First-principles data

AlCu2O4Sc in P-3m1, No. 164 by rSCAN -> calculated band gap 2.18 eV
Ag3AuI4In4N4 in C2, No. 5, uniaxial [010] strain of -1.2% by GGA-PBE -> longest distance from Au to its first shell of neighbours 2.102 Å, mean transverse strain 0.316 %
Cr2MgO4 in I41/amd, No. 141, ε_biax = +1% in the (001) plane by r²SCAN -> strain normal to the (001) plane -1.331 %
AsIMo in Pnma, No. 62 by PBE+D3(BJ) -> volume 22.3 Å³/atom